compound  space group  system  theory  remark  result
monoclinic NiO6P2  C2/c, monoclinic  -  r²SCAN+U  without LO-TO splitting  ω_max(Γ) 1268 cm^-1
Co21Ga2B6  Fm-3m  -  r²SCAN  -  1D u_rms(Co) at 298 K 0.071 Å; 1D u_rms(Ga) at 298 K 0.095 Å; 1D u_rms(B) at 298 K 0.076 Å
orthorhombic O4ScV  Cmcm, orthorhombic  p-type conduction  r²SCAN + SOC  -  thermoelectric power at 300 K and a carrier density of 1e+18 cm⁻³ 725 μV K⁻¹; thermoelectric power at 300 K and a carrier density of 1e+19 cm⁻³ 527 μV K⁻¹; thermoelectric power at 300 K and a carrier density of 1e+20 cm⁻³ 329 μV K⁻¹; thermoelectric power at 300 K and a carrier density of 1e+21 cm⁻³ 134 μV K⁻¹
BaAlSi5O2N7  P1  -  r²SCAN  -  phonon cutoff frequency 1186 cm^-1; highest LO phonon frequency at Γ 1186 cm^-1; average phonon frequency 555 cm^-1; Debye temperature from the mean phonon frequency 1064 K; widest gap in the phonon density of states 70 cm^-1; zero-point energy 103.2 meV atom⁻¹
trigonal La2S2Te  P-3m1, trigonal  temp. 300 K  r²SCAN+rVV10  -  upper cut-off frequency enclosing 50% of the integrated spectral thermal conductivity κ(ω) for 100 nm grains 61 cm^-1; upper cut-off frequency enclosing 90% of the integrated spectral thermal conductivity κ(ω) for 100 nm grains 106 cm^-1
tetragonal BeCdP4Sn2  I-4, tetragonal  p-type conduction  HSE06 + SOC  -  maximum S²σ/τ at 300 K for abs(S) ≥ 100 μV/K 9.0 ×10¹⁰ W/(m K² s); maximum S²σ/τ at 600 K for abs(S) ≥ 100 μV/K 37 ×10¹⁰ W/(m K² s)
stannite Cu2Se4SiZn  -  -  HSE06 + SOC  -  undoped electrical conductivity over relaxation time along the a axis at 900 K 0.00043 ×10¹⁸ per Ω m s; undoped conductivity σ along lattice vector c divided by scattering time τ at 900 K 0.00039 ×10¹⁸ per Ω m s
CrI3  R-3  at 300 K  r²SCAN+U+rVV10  -  upper cut-off frequency enclosing 50% of the integrated spectral thermal conductivity κ(ω) for 100 nm grains 40 cm^-1; upper cut-off frequency enclosing 90% of the integrated spectral thermal conductivity κ(ω) for 100 nm grains 88 cm^-1